Simulation summary

r2SCAN+rVV10 run on hydroxylated α-Al2O3(0001), with 15.3 bridging OH per nm², band of the bend of OH bonded to two Al (the lower in wavenumber of 2 such; 5 modes per cell), 1.4 nm² cell (remark: not checked against measurements) finished: infrared intensity (per cell, field normal to the surface) = 3.0 km/mol
GGA-PBEsol run on bare Si(001)-2×1, band of the Sn-H stretch of SnH3 bonded to Si (the higher in wavenumber of 2 such; one mode per cell) at the reacting site after the step SnH4(g) → SnH3* + H* (at the two atoms of one dimer (bare Si and bare Si)), cell area 2.4 nm² (remark: not checked against measurements; the product may have lower forms) finished: infrared intensity (per cell, field normal to the surface) = 54 km/mol
rev-vdW-DF2 run on α-cristobalite SiO2(101) surface with 4.9 single silanol groups per nm², band of the bend of OH bonded to Si (mixed with the Si-O stretch of OH bonded to Si; 3 modes per cell) at the reacting site after the step O-H* + HfCl4 → O-HfCl3* + HCl, cell area 1.6 nm² (remark: not checked against measurements; the product may have lower forms; less sure, as it couples to atoms that were held) finished: infrared intensity (per cell, field normal to the surface) = 100 km/mol
HSE06-D3(BJ) run on AlN(10-10), with one NH2 on each top Al and one H on each top N, band of the N-H stretch of weakly hydrogen-bonded NH bonded to three Al (2 modes per cell) at the reacting site before the step N-H* + HfCl4 → N-HfCl3* + HCl, 0.9 nm² cell (remark: not checked against measurements) finished: infrared intensity (per cell, field normal to the surface) = 35 km/mol
r2SCAN+rVV10 run on GaN(0001) surface with 75% of the surface Ga sites terminated by NH2 and 25% by NH3, band of the scissor of NH2 bonded to Ga (the 4th highest in wavenumber of 4 such; 3 modes per cell), cell area 1.0 nm² (remark: not checked against measurements; the slab has an unscreened polarization field) finished: infrared intensity (per cell, field normal to the surface) = 20 km/mol
r2SCAN+rVV10 run on β-Si3N4(0001) with NH2 and NH coverages of 6.0 and 6.0 nm⁻², band of the antisymmetric Si-N stretch of N bonded to Hf and two Si (one mode per cell) at the reacting site before the step N-HfCl3* + NH3 → N-HfCl2(NH2)* + HCl (earlier: HfCl4 binds at N-H and loses Cl as HCl), cell area 1.5 nm² (remark: not checked against measurements) finished: infrared intensity (per cell, field normal to the surface) = 60 km/mol
GGA-PBEsol run on Ru(0001) with no preadsorbed species, band of the Mo-F stretch of F bonded to Mo (one mode per cell) at the reacting site after the step MoF6 → MoF5* + F*, cell area 1.0 nm² (remark: not checked against measurements; the product may have lower forms) finished: infrared intensity (per cell, field normal to the surface) = 52 km/mol
GGA-PBEsol run on hydroxylated m-HfO2(001) surface at a bridging OH coverage of 7.6 nm⁻², band of the O-H stretch of hydrogen-bonded OH bonded to two Hf (3 modes per cell) at the reacting site before the step O-H* + HfCl4 → O-HfCl3* + HCl, cell area 1.1 nm² (remark: not checked against measurements) finished: infrared intensity (per cell, field normal to the surface) = 7.4 km/mol
r2SCAN+rVV10 run on clean Si0.25Ge0.75(001)-2×1, band of the Si-H stretch of SiH bonded to two Ge and Si (one mode per cell) at the reacting site after the step Si2H6(g) → Si2H5* + H* (at the two atoms of one dimer (bare Si and bare Si)), cell area 2.5 nm² (remark: not checked against measurements; this method's intensities are noisy on Si and Ge, and weak ones by twofold or more; the product may have lower forms) finished: infrared intensity (per cell, field normal to the surface) = 9.8 km/mol